Computed values

Within PBE, orthorhombic NiGe in Pnma (+1.5% biaxial strain in the (001) plane, other dimensions held) is found to have an average nearest-neighbor distance ⟨dNN⟩ of 2.372 Å, a minimum distance from Ni to its nearest neighbors of 2.372 Å and a longest Ni bond length in the first coordination shell of 2.850 Å.

Within r2SCAN+rVV10, trigonal ScGeBi3Se7 in P3m1 (under +1.8% shear between [0001] and [11-20]) is found to have an average nearest-neighbor distance ⟨dNN⟩ of 2.796 Å, a minimum distance from Ge to its nearest neighbors of 2.800 Å and a longest Ge bond length in the first coordination shell of 2.844 Å.

tetragonal Y2SrSi2 in P4mm (using the SrSc2Si2 cell parameters) was studied in PBE, where its average nearest-neighbor distance ⟨dNN⟩ equals 2.782 Å and its average Y-site bond length (4 nearest neighbors) equals 2.817 Å.

orthorhombic Zn2CdO3 in Cmc2_1 (using the MgZn2O3 cell parameters) was studied in PBE, where its average nearest-neighbor distance ⟨dNN⟩ equals 1.961 Å and its average Cd-site bond length (4 nearest neighbors) equals 2.152 Å.

Within PBE, a nanosheet of GeS2 (-0.8% in-plane biaxial strain) is found to have an average nearest-neighbor distance ⟨dNN⟩ of 2.257 Å, a thickness between the outermost atoms of 2.872 Å, a minimum distance from S to its nearest neighbors of 2.257 Å and a longest S bond length in the first coordination shell of 2.257 Å.

Within PBEsol, tetragonal Zr3SrO6 in P4/mmm (using the SrTi3O6 cell parameters) is found to have an average nearest-neighbor distance ⟨dNN⟩ of 2.062 Å and a d_avg (Zr site to first-shell neighbours) of 2.255 Å.

Within PBE, orthorhombic SiO2 in Ima2 (under +3% shear between [001] and [100]) is found to have an average nearest-neighbor distance ⟨dNN⟩ of 1.631 Å, a minimum distance from Si to its nearest neighbors of 1.625 Å and a longest Si bond length in the first coordination shell of 1.642 Å.

Within PBE, a nanosheet of Hf2VS6 is found to have an average nearest-neighbor distance ⟨dNN⟩ of 2.463 Å, a thickness between the outermost atoms of 2.970 Å, a cell parameter a of 3.533 Å, a lattice parameter b of 18.31 Å and an average Hf-site bond length (6 nearest neighbors) of 2.536 Å.

orthorhombic FeTe in Cmcm (using the VTe cell parameters) was studied in PBEsol, where its average nearest-neighbor distance ⟨dNN⟩ equals 2.748 Å and its average Fe-site bond length (8 nearest neighbors) equals 2.764 Å.

hexagonal GaAlBaO3H2 in P-62c (using the BaAlGaO3F2 cell parameters) was studied in PBEsol, where its average nearest-neighbor distance ⟨dNN⟩ equals 1.926 Å and its average H-site bond length (2 nearest neighbors) equals 2.051 Å.

Within PBEsol, monoclinic TiSrGeO5 in P2_1/c (+2.4% biaxial strain in (001), no Poisson relaxation) is found to have an average nearest-neighbor distance ⟨dNN⟩ of 1.872 Å, a minimum distance from Sr to its nearest neighbors of 2.486 Å and a longest Sr bond length in the first coordination shell of 2.620 Å.

Within PBEsol, orthorhombic Pb2GeSiO8 in Cmm2 (using the Sn2GeSiO8 cell parameters) is found to have an average nearest-neighbor distance ⟨dNN⟩ of 1.846 Å and an average Pb-site bond length (6 nearest neighbors) of 2.093 Å.

orthorhombic Hf2ScKO6 in Pmm2 (using the KScTi2O6 cell parameters) was studied in r2SCAN, where its average nearest-neighbor distance ⟨dNN⟩ equals 2.016 Å and its average Hf-site bond length (5 nearest neighbors) equals 1.956 Å.

Within PBE, a nanosheet of WSSe (+0.8% in-plane biaxial strain) is found to have an average nearest-neighbor distance ⟨dNN⟩ of 2.471 Å, a thickness between the outermost atoms of 3.235 Å, a minimum distance from Se to its nearest neighbors of 2.547 Å and a longest Se bond length in the first coordination shell of 2.547 Å.

Within PBEsol, hexagonal WN in P6_3/mmc (-4.5% biaxial strain in (0001), no Poisson relaxation) is found to have an average nearest-neighbor distance ⟨dNN⟩ of 2.107 Å, a minimum distance from W to its nearest neighbors of 2.092 Å and a longest W bond length in the first coordination shell of 2.152 Å.

ideal beta-cristobalite GeO2 in Fd-3m was studied in PBEsol (remark: doubtful), where its average nearest-neighbor distance ⟨dNN⟩ equals 1.721 Å, its cell parameter a equals 7.949 Å and its average Ge-site bond length (4 nearest neighbors) equals 1.721 Å.